DFT results

Crystal	Symmetry	Method	Remark	Enthalpy of formation [eV/atom]
SSe3Sn4	R-3m, No. 166	rev-vdW-DF2	doubtful: it includes the strain energy of another functional's geometry	-0.49